Calculated properties

Compound	Space group	System	observed	Method	Result
m-gallium monotelluride	-	-	density 5.44 g/cm³ (monoclinic)	r2SCAN+rVV10	mass density 5.38 g/cc; energy relative to competing phases -87 meV/atom; E<sub>coh</sub> 3.18 eV/atom
20% GaP-alloyed GaAs:Be (N_Be = 10^19.5 cm⁻³, T<sub>growth</sub> = 1000 °C, anion share = 0.4)	-	-	-	VASP (PBEsol with hybrid band edges)	log₁₀ of the free-hole density n<sub>h</sub> in cm⁻³ 19.34; supersaturation expressed as a chemical potential difference -0.301 eV
GdSbO<sub>2</sub>Br<sub>2</sub>	P4mm, no. 99	-	-	r2SCAN+rVV10	E<sub>exf</sub> per unit area 25.0 meV Å⁻²
TiV2C	I4/mmm	-	-	r2SCAN+rVV10	average volume per atom 11.8 A^3/atom
K<sub>2</sub>ZnS<sub>2</sub>	Ibam, no. 72	ion: Zn, by: vacancy, directions: 1	-	r2SCAN (on a learned potential's structures, which DFT didn't relax again where its forces were small, with any size correction from that potential's own relaxations)	zinc vacancy migration energy 1.13 eV
La2ON	R-3m	(10-17) surface	-	r2SCAN meta-GGA	γ<sub>surf</sub> 0.94 J m⁻²
Na<sub>5</sub>Sr<sub>2</sub>Sb<sub>3</sub>	I4/mmm, no. 139	-	-	HSE06 hybrid DFT	calculated smallest direct gap 1.40 eV
ScAl<sub>2</sub>BC<sub>3</sub>	P6<sub>3</sub>/mmc, no. 194	-	-	r2SCAN meta-GGA	average volume per atom 12.6 A^3/atom